Computed values

formula & system & theory & remark & thermochemical threshold energy at 0 K [eV] \\
\hline
the gas-phase ion-pair formation e⁻ + In(vinyl) → In⁺ + C2H3⁻ + e⁻ & - & ωB97M-V//ωB97X-D3(BJ) & not checked against measurements & 7.64 \\
ionizing collision of an electron with a free TeH(NCO) molecule producing Te(NCO) + H⁺ + 2e & - & B2GP-PLYP-D3(BJ)//ωB97X-D3(BJ) & not checked against measurements & 16.06 \\
gas-phase ion-pair formation e⁻ + SnF4(thf) → SnF4⁻ + THF⁺ + e⁻ & thf: tetrahydrofuran & PBE0-D3(BJ)//ωB97X-D3(BJ) & not checked against measurements & 7.55 \\
loss of H⁻ from GaHFCl on gas-phase electron attachment to leave neutral GaFCl & - & ωB97M-V//ωB97X-D3(BJ) & not checked against measurements & 2.56 \\